{"formula": "reaction Ru(CH2CHCHCH2)(PhEt)* → Ru(CH2CHCCH2)(PhEt)* + H* on Ru(10-15) precovered with 5.9 CO per nm²", "case": "1.69 nm² cell, PhEt: ethylbenzene", "xc": "harmonic transition-state theory on RPBE//rev-vdW-DF2", "remark": "an adsorbed state may be short-lived; may be too fast, as any rise to the separated fragments isn't counted", "log10 of the forward rate constant in s⁻¹ (200 °C)": 5.6, "log10 of the forward rate constant in s⁻¹ (300 °C)": 6.8, "log10 of the forward rate constant in s⁻¹ (400 °C)": 7.7}
{"formula": "Ir(CH2CHCH2)(CO)3* dissociation to Ir(CH2CHCH)(CO)3* + H* on CO/Ir(211) with 7.7 CO species/nm²", "case": "1.82 nm² of surface per periodic cell", "xc": "harmonic transition-state theory on r²SCAN+rVV10//rev-vdW-DF2", "remark": "the same calculation in rev-vdW-DF2 missed its lab check on clean surfaces' barriers; an adsorbed state may be short-lived; it may split as it lands; only an estimate, as no saddle converged; may be too fast, as any rise to the separated fragments isn't counted", "log10 of the forward rate constant in s⁻¹ (200 °C)": 2.1, "log10 of the forward rate constant in s⁻¹ (300 °C)": 4.1, "log10 of the forward rate constant in s⁻¹ (400 °C)": 5.6}
{"formula": "CH3CH2I* dissociation to CH3CHI* + H* on C6H6/Mo(110) with 1.7 C6H6 species/nm²", "case": "1.75 nm² of surface per periodic cell", "xc": "harmonic transition-state theory on r²SCAN+rVV10//rev-vdW-DF2", "remark": "the same calculation in rev-vdW-DF2 missed its lab check on clean surfaces' barriers; only an estimate, as no saddle converged; may be too fast, as any rise to the separated fragments isn't counted; a reactant or product has no intact minimum; further bonds break past the saddle", "log10 of the forward rate constant in s⁻¹ (200 °C)": 10.9, "log10 of the forward rate constant in s⁻¹ (300 °C)": 11.0, "log10 of the forward rate constant in s⁻¹ (400 °C)": 11.1}
{"formula": "the reaction Al(N(CH3)2)(iPr-amd)* → Al(iPr-amd)* + N(CH3)2* on Al-terminated NiAl(100)", "case": "iPr-amd: N,N'-diisopropylacetamidinate", "xc": "harmonic transition-state theory on r²SCAN+rVV10//rev-vdW-DF2", "remark": "the same calculation in rev-vdW-DF2 missed its lab check on barriers", "log10 of the forward rate constant in s⁻¹ (200 °C)": 1.8, "log10 of the forward rate constant in s⁻¹ (300 °C)": 3.6, "log10 of the forward rate constant in s⁻¹ (400 °C)": 4.9, "log10 of the backward rate constant in s⁻¹ (300 °C, per site at unit coverages)": 0.9}
{"formula": "the reaction Rh(C2H4)2(acac)* + O* → Rh(C2H4)2* + CH3C(O)2CHC(CH3)O* on Rh(100)", "case": "acac: acetylacetonate", "xc": "harmonic transition-state theory on rev-vdW-DF2", "remark": "this method missed its lab check on barriers; only an estimate, as no saddle converged", "log10 of the forward rate constant in s⁻¹ (200 °C, per site at unit coverages)": -6.0, "log10 of the forward rate constant in s⁻¹ (300 °C, per site at unit coverages)": -2.7, "log10 of the forward rate constant in s⁻¹ (400 °C, per site at unit coverages)": -0.3, "log10 of the backward rate constant in s⁻¹ (300 °C, per site at unit coverages)": -4.4}
{"formula": "reaction Al(CH3)2Cl* → Al(CH3)2* + Cl* on Al-terminated RuAl(100) precovered with 1.9 tmm per nm²", "case": "1.07 nm² cell, tmm: trimethylenemethane", "xc": "harmonic transition-state theory on rev-vdW-DF2", "remark": "this method missed its lab check on clean surfaces' barriers; the barrier may be too high, as the path starts above the reactants' lowest state; the program warned about an electronic state; may be too fast, as any rise to the separated fragments isn't counted", "log10 of the forward rate constant in s⁻¹ (200 °C)": 4.0, "log10 of the forward rate constant in s⁻¹ (300 °C)": 5.4, "log10 of the forward rate constant in s⁻¹ (400 °C)": 6.4, "log10 of the reaction probability per collision from the gas (300 °C, if the layer doesn't block it)": 0.0}